Computed values

- rhombohedral Pd6Se [R-3m]: GGA-PBEsol E_form -0.05 eV/atom
- Nb2Sn [I4/mmm]: r²SCAN E_form -0.19 eV/atom
- TaNbCo2 [P21/m]: MACE-MPA-0 (machine-learned potential) E_form -0.19 eV/atom
- BaSc2S4O12 [P-1]: mBEEF (remark: doubtful: it includes the strain energy of another functional's geometry) E_form -2.39 eV/atom
- Au3Ag4Cu2In3 [P3m1]: HSE E_form 0.03 eV/atom
- rhombohedral AlAuF6 [R-3]: WC (remark: doubtful: it includes the strain energy of another functional's geometry) E_form -2.03 eV/atom
- Cd3Hg2Se4Te [R3m]: r²SCAN E_form -0.51 eV/atom
- hexagonal AuC2GeHf4 [P-6m2]: r²SCAN+SOC E_form -0.88 eV/atom
- GaAl3PSb3 [R3m]: r²SCAN E_form -0.26 eV/atom
- monoclinic Ba2O7Sb2 [C2/m]: MACE-MPA-0 (machine-learned potential) E_form -2.07 eV/atom
- monoclinic S8Sn2TiW [C2/m]: GGA-PBEsol E_form -0.65 eV/atom
- trigonal ordered Hf0.2Ti0.8Se2 [P-3m1]: r²SCAN+D3(BJ) E_form -1.35 eV/atom